DFT results

1. ScB3N4 [P-4m2, no. 115], lattice fixed to that of AlB3N4: GFN1-xTB (tight binding) lowest optical-branch frequency at the BZ center (negative for an imaginary mode) 173.0 cm-1